DFT results

RPBE//r2SCAN+rVV10 run on α-cristobalite SiO2(101) surface with 4.9 single silanols/nm², etch step (*O)2ZrF2 + HF(g) + H2O(g) → (*O)ZrF3···*OH + H2O(g) (HF adding across the Zr-O back bond, with H2O as the proton's relay; once the site has reacted with 1 HF; Zr in place of the reacting Si atom; the site also has a dative bond to *OH), cell area 1.63 nm² (remark: r2SCAN+rVV10 missed its lab check on barriers; a lower adsorbed state, with the proton already passed, may exist) finished: activation energy from the adsorbed state = 0.14 eV, ΔE_overall (maximum of later-state minus earlier-state energy, incl. desorption) = 0.51 eV
rev-vdW-DF2//r2SCAN+rVV10 run on H/Si(001)-(2×1), H-covered everywhere but the reaction site, reaction SiHCl* → Si* + HCl(g) (elimination from an adsorbed fragment; the group's Cl leaves with one of its own H atoms) bridging the two atoms of one dimer (Si and Si), 2.36 nm² supercell (remark: not checked against measurements) finished: activation energy barrier (Ea) = 2.39 eV, ΔE‡_rev (adsorbed products) = 0.24 eV